First-principles data

B4N3As (space group Pmm2, no. 25) by GFN1-xTB (tight binding) (remark: doubtful: it relaxed to a cell whose proportions differ from the given one's by over 8%) -> mean atomic volume 10.2 A^3/atom
Sb2TiAlO6 (space group I4/m), at 12 GPa by PET-OMat-S (machine-learned potential) -> mean atomic volume 10.7 A^3/atom